1. reaction Ir(hfac)(CO)2* → Ir(CO)2* + hfac* on Ir(211) precovered with 7.7 NH per nm², 1.82 nm² cell, hfac: hexafluoroacetylacetonate: rev-vdW-DF2 (remark: the barrier may be far too high, as the path may not begin at the reactant's lowest pose; DFT didn't follow the whole path) Ir-O separation at the saddle point for the dissociating bond 2.51 Å, imaginary frequency of the transition state (magnitude, rigid slab) 68 1/cm, q_Bader(ads) at the TS -0.54 e, ZPE difference between transition state and initial state -0.03 eV